Calculated properties

rhombohedral Tl4PI (R-3m), at the lattice parameters of Cs4PI / DFT (r2SCAN) (remark: without LO-TO splitting) / highest zone-center phonon frequency 185 cm-1
ZrCrGe (I4/mmm) / TASK / density of states within about 0.4 eV of the Fermi level 0.559 states/eV per atom
ScBiSb2Se2Te4 (Pm), +0.5% biaxial strain in the (010) plane / vdW-DF-C09 / calculated band gap 0.62 eV
orthorhombic Zn2Cd3In2S8 (F222) / DFT (r2SCAN) / mean electronic relative permittivity 5.492 / long-wavelength refractive index (mean over directions) 2.344
tetragonal Fe6SnSi (P4/mmm) / HISS / net magnetic moment 2.13 μB/atom
tetragonal Co2PdAl3 (P4/mmm) / DFT (LDA) / density of states within about 0.2 eV of the Fermi level 0.379 states/eV per atom
Pb3Zn3SeTe5 (P3m1), at 1.5 GPa / hybrid DFT (HSE06) / calculated smallest direct gap 1.015 eV
cubic Ba3MgN (Pm-3m) / r²SCAN+D3(BJ) / density of states within about 0.2 eV of the Fermi level 0.992 states/eV per atom